Calculations on monoclinic MnPd<sub>8</sub>Pt<sub>2</sub> [C2/m] (ISPIN = 1) with PBEsol yield a calculated energy gap of 0.00 eV. With r2SCAN, we obtain for cubic Pb<sub>7</sub>Se<sub>8</sub>Sn [Fm-3m] an atomic volume of 29.2 A^3/atom.